the reaction Al(iPr-amd)I* → Al(iPr-amd)* + I* on Al/Co-terminated CoAl(110), iPr-amd: N,N'-diisopropylacetamidinate / RPBE//rev-vdW-DF2 (remark: this method puts whole depositions too far uphill; a bond is so stretched that an adsorbate may be little more than its pieces) / reaction energy (each species adsorbed separately): -0.02 eV
amorphous ternary oxide containing gallium and zinc in a mole ratio of 5 to 1, Ga atom (bonded to 4 O at 1.82 to 1.86 Å) (the highest in coupling of 3 such), undefected host, quenched structure no. 1 / HSE06 on r2SCAN geometries (remark: such values missed their lab check; a learned potential made the glass) / quadrupole coupling C_Q of ⁷¹Ga: 10.4 MHz